| crystal | space group | method | result |
|---|---|---|---|
| strontium iron tungstate | P2$_{1}$/c | r²SCAN | ρ 6.86 g/cm³; energy relative to competing phases 6 meV/atom; cohesive energy 6.00 eV/atom; D(E$_{F}$) 0.19 per eV per atom |
| AuPS$_{4}$ | P$\bar{1}$ | rev-vdW-DF2 | ρ 3.88 g/cm³; energy relative to competing phases -20 meV/atom |